Computed values

Formula & Symmetry & Functional & Remark & Energy of formation [eV per atom] \\
\hline
monoclinic W7Ta & #12 & AM05 & doubtful: it includes the strain energy of another functional's geometry & -0.04 \\